Calculated properties

When In2GaAl2BAs6 in P1 (Cm order with 50% unlike pairs) is calculated with DFT-r2SCAN, the energy relative to the Cm ordering with 30% unlike pairs is -2.205 meV per atom.